Computed values

[LDA] Fe4RhGa5 (No. 123): V/N = 11.6 Å^3/atom
[r2SCAN] Ta3SnC4 (Pm): V/N = 13.9 Å^3/atom